First-principles data

formula	space group	functional	remark	net magnetization [μ_B/atom]
α-sodium amide	-	r2SCAN	-	0.00
MnScF6	C2/m	r2SCAN	the magnetic order is undecided	0.50
rhombohedral VSiC2	No. 166	r2SCAN	-	0.16
tetragonal K2Nb2F11	No. 139	r2SCAN	-	0.07